Within r²SCAN, RbPd2Ge2 in I4/mmm is found to have a bulk modulus B of 30 GPa.